Calculated properties

compound & space group & case & functional & remark & result \\
\hline
Ca$_2$BiTaO$_6$ & R$\bar{3}$ & Zr incorporated on the Bi sublattice (ZrBi), on 1 of 4 sublattice sites & MS-B86bl & doubtful & total spin magnetic moment of the cell 0.417 Bohr magnetons; highest spin moment of any atom 0.036 Bohr magnetons \\
BaCdOSe & P6$_3$mc & In incorporated on the Cd sublattice (InCd), on 1 of 8 sublattice sites & PBEsol & doubtful: the moment doesn't fit the electron count, so bands are partly filled on this k-mesh & total spin magnetic moment of the cell 0.555 Bohr magnetons; highest spin moment of any atom 0.049 Bohr magnetons \\
Na$_2$Nb$_2$Se$_3$S & P3m1 & neutral Na vacancy defect (VNa) (next to 3 S and 3 Se), 32-site supercell & LDA & doubtful & total spin magnetic moment of the cell 0.000 Bohr magnetons; highest spin moment of any atom 0.000 Bohr magnetons \\
KGeVCl6 & P312 & neutral Cl interstitial, 27-atom cell & PBEsol+SOC & - & total spin magnetic moment of the cell 4.999 Bohr magnetons; highest spin moment of any atom 1.692 Bohr magnetons; maximum absolute site-resolved orbital moment m$_{orb}$ 0.074 Bohr magnetons \\
SrCaPI & R3m & Y incorporated on the Ca sublattice (YCa), on 1 of 7 sublattice sites & r2SCAN & doubtful & total spin magnetic moment of the cell 0.236 Bohr magnetons; highest spin moment of any atom 0.027 Bohr magnetons \\
NaAcFeH$_6$ & P3m1 & neutral Ac vacancy defect (VAc), 54-site supercell & MS0 & - & total spin magnetic moment of the cell 3 Bohr magnetons; highest spin moment of any atom 1.022 Bohr magnetons \\
sulphotsumoite (Bi$_3$Te$_2$S) & - & Zn incorporated on the Bi sublattice (ZnBi) (next to 3 Bi), 5.56% Zn substitution & r²SCAN+D3(BJ) & doubtful: the moment doesn't fit the electron count, so bands are partly filled on this k-mesh & total spin magnetic moment of the cell 0.556 Bohr magnetons; highest spin moment of any atom 0.053 Bohr magnetons \\
Y$_2$Tl$_2$SSe$_3$ & P3m1 & neutral Y vacancy defect (VY) (next to 6 Se), 32-site supercell & HSE06 & doubtful & total spin magnetic moment of the cell 1 Bohr magnetons \\
In$_5$Ga$_3$P$_6$As$_2$ & Pm & neutral P vacancy defect (VP) (site 5 of 6), 32-site supercell & PBEsol & doubtful & total spin magnetic moment of the cell 0.446 Bohr magnetons; highest spin moment of any atom 0.040 Bohr magnetons \\
La$_6$IrO$_{12}$ & R$\bar{3}$ & neutral La vacancy defect (VLa), 38-site supercell & r2SCAN & - & total spin magnetic moment of the cell 3 Bohr magnetons; highest spin moment of any atom 0.817 Bohr magnetons \\
CaCr2Se4 & P2/m & Br substituting for Se (4-fold site), 1 in 16 & r2SCAN & - & total spin magnetic moment of the cell 25 Bohr magnetons; highest spin moment of any atom 3.443 Bohr magnetons \\
Sc3InAl4N8 & Pm & O substituting for N (site 3 of 8), 6.25% O & r²SCAN+D3(BJ)-ATM & - & total spin magnetic moment of the cell 0.986 Bohr magnetons; highest spin moment of any atom 0.108 Bohr magnetons \\